{"compound": "amorphous In-Ga-Zn-O (In:Ga:Zn = 3:1:2)", "system": "In atom (bonded to 6 O; 3.23 Å from the defect) at an O vacancy (charge +2; the missing O was bonded to 1 In and 2 Zn; nearest metals Zn at 2.2 Å, In at 2.6 Å, Zn at 2.9 Å, Zn at 3.2 Å and In at 3.2 Å)", "method": "DFT-r2SCAN", "remark": "such values missed their lab check, which had only other elements; a learned potential made the glass", "¹¹⁵In NQCC (C_Q) [MHz]": 229, "η_Q": 0.63}
{"compound": "InGaZnO4 (amorphous)", "system": "In atom (bonded to 6 O; 3.84 Å from the defect) at an O vacancy (charge +2; the missing O was bonded to 1 In, 1 Ga and 2 Zn; nearest metals Zn at 1.9 Å, Ga at 2.1 Å, Zn at 2.5 Å, In at 3.0 Å and Ga at 3.1 Å)", "method": "DFT-r2SCAN", "remark": "such values missed their lab check, which had only other elements; a learned potential made the glass", "¹¹⁵In NQCC (C_Q) [MHz]": 173, "η_Q": 0.72}
{"compound": "amorphous In-Ga-Zn-O (In:Ga:Zn = 3:1:1)", "system": "In atom (bonded to 6 O; 2.42 Å from the defect) at interstitial H (charge +1; as a hydroxyl; nearest metals In at 2.4 Å, In at 2.5 Å, In at 2.6 Å, Ga at 3.1 Å and In at 3.1 Å)", "method": "DFT-r2SCAN", "remark": "such values missed their lab check, which had only other elements; a learned potential made the glass; the sign means little, as η is near 1", "¹¹⁵In NQCC (C_Q) [MHz]": 126, "η_Q": 0.94}
{"compound": "amorphous In-Ga-Zn-O (In:Ga:Zn = 2:1:2)", "system": "In atom (bonded to 6 O; 3.45 Å from the defect) at interstitial H (charge -1; as a hydroxyl; nearest metals Zn at 2.3 Å, Zn at 2.4 Å, In at 2.5 Å, In at 2.7 Å and In at 3.3 Å)", "method": "LAK on r²SCAN geometries", "remark": "such values missed their lab check, which had only other elements; a learned potential made the glass; metals trap two of the electrons, and in HSE06 such forms are almost never as stable as charge +1; includes a lasting rearrangement of the glass", "¹¹⁵In NQCC (C_Q) [MHz]": -230}
{"compound": "amorphous In-Ga-Zn-O (In:Ga:Zn = 10:1:1)", "system": "In atom (bonded to 6 O at 2.07 to 2.58 Å), defect-free, melt-quenched sample 2", "method": "r²SCAN with semicore states", "remark": "such values missed their lab check, which had only other elements; a learned potential made the glass", "¹¹⁵In NQCC (C_Q) [MHz]": 311}
{"compound": "amorphous oxide of In and Ga in the atomic ratio 3:1", "system": "In atom (bonded to 5 O; 3.85 Å from the defect) at an O vacancy (charge +2; the missing O was bonded to 2 In and 1 Ga; nearest metals In at 2.1 Å, Ga at 2.4 Å, In at 2.8 Å, In at 3.1 Å and In at 3.5 Å)", "method": "LAK on r²SCAN geometries", "remark": "such values missed their lab check, which had only other elements; a learned potential made the glass; includes a lasting rearrangement of the glass", "¹¹⁵In NQCC (C_Q) [MHz]": 232}
{"compound": "amorphous oxide of In and Ga in the atomic ratio 2:1", "system": "In atom (bonded to 7 O; 3.79 Å from the defect) at an O vacancy holding two H (charge 0; as two H on metals; the missing O was bonded to 4 In; nearest metals In at 2.1 Å, In at 2.2 Å, In at 2.6 Å, In at 2.6 Å and In at 3.5 Å)", "method": "LAK on r²SCAN geometries", "remark": "such values missed their lab check, which had only other elements; a learned potential made the glass", "¹¹⁵In NQCC (C_Q) [MHz]": 233}
{"compound": "amorphous In-Ga-Zn oxide (In:Ga:Zn = 4:2:3)", "system": "In atom (bonded to 5 O at 2.10 to 2.20 Å), defect-free, quenched sample 3", "method": "DFT-r2SCAN", "remark": "such values missed their lab check, which had only other elements; a learned potential made the glass", "¹¹⁵In NQCC (C_Q) [MHz]": 191, "η_Q": 0.61}
{"compound": "amorphous In-Ga-Zn oxide (In:Ga:Zn = 3:2:1)", "system": "In atom (bonded to 5 O; 2.62 Å from the defect) at an O vacancy (charge +2; the missing O was bonded to 2 In and 1 Ga; nearest metals In at 2.2 Å, Ga at 2.3 Å, In at 2.6 Å, In at 3.0 Å and Ga at 3.4 Å)", "method": "LAK on r²SCAN geometries", "remark": "such values missed their lab check, which had only other elements; a learned potential made the glass", "¹¹⁵In NQCC (C_Q) [MHz]": -506}
{"compound": "amorphous In-Ga-Zn oxide (In:Ga:Zn = 1:3:6)", "system": "In atom (bonded to 5 O; to 6 O without the defect; 2.12 Å from the defect) at an O vacancy (charge +2; the missing O was bonded to 1 In and 2 Zn; nearest metals In at 2.1 Å, Zn at 2.3 Å, Zn at 3.0 Å, Ga at 3.3 Å and Zn at 3.4 Å)", "method": "DFT-r2SCAN", "remark": "such values missed their lab check, which had only other elements; a learned potential made the glass", "¹¹⁵In NQCC (C_Q) [MHz]": -354, "η_Q": 0.48}
{"compound": "amorphous oxide of In and Zn in the atomic ratio 1:1", "system": "In atom (with a share of the trapped electrons; neighbours O at 2.17, 2.20, 2.21, 2.21 and 2.37 Å; nearest metal In at 2.87 Å; 4.89 Å from the defect) at interstitial H (charge -1; as a hydroxyl; nearest metals Zn at 2.5 Å, Zn at 2.6 Å, Zn at 2.7 Å, In at 2.8 Å and Zn at 3.0 Å)", "method": "LAK on r²SCAN geometries", "remark": "such values missed their lab check, which had only other elements; a learned potential made the glass; it may ionize in a larger cell; metals trap two of the electrons, and in HSE06 such forms are almost never as stable as charge +1; includes a lasting rearrangement of the glass", "¹¹⁵In NQCC (C_Q) [MHz]": 186, "η_Q": 0.26}
{"compound": "amorphous In-Ga-Zn-O (In:Ga:Zn = 2:1:3)", "system": "In atom (with a share of the trapped electrons; neighbours O at 2.05, 2.27, 2.29 and 2.58 Å; nearest metal Zn at 2.59 Å; 4.78 Å from the defect) at an O vacancy holding one H (charge -1; as H on metal; the missing O was bonded to 2 In and 2 Zn; nearest metals Zn at 1.9 Å, In at 1.9 Å, Zn at 2.3 Å, In at 2.6 Å and Zn at 3.7 Å)", "method": "HSE06 on r²SCAN geometries", "remark": "such values missed their lab check, which had only other elements; a learned potential made the glass; it may ionize in a larger cell; metals trap two of the electrons, and in HSE06 such forms are almost never as stable as charge +1", "¹¹⁵In NQCC (C_Q) [MHz]": -523, "η_Q": 0.44}